C5H3I2N (Fmm2) by LDA → mean electron mass 0.78 m_e
TiMo₂Al₂ (P4/mbm, no. 127), -2.4% (110) biaxial strain by r²SCAN → density of states within about 0.2 eV of the Fermi level 0.328 states/eV per atom, energy relative to the unstrained cell 21.89 meV/atom, mean in-plane stress, positive in tension -9.819 GPa